At the r²SCAN level, the Sn_Si substitutional defect at the (110) twin boundary in MnP-type NiSi (substituting for Si 3.3 Å from the boundary plane, one solute atom per 0.68 nm²) (remark: not checked against measurements) shows a segregation energy from substitutional solution in the NiSi bulk (negative when the solute is bound) of 0.07 eV.